Crystal  Symmetry  System  Functional  Remark  Lattice constant a [Å]  Unit-cell parameter c [Å]
SrMg6Ag2  P4/mmm  strontium-site potassium, 1 of 4 replaced  DFT (r2SCAN)  doubtful: the k-mesh, or the interpolation on it, may be too coarse  4.465  10.78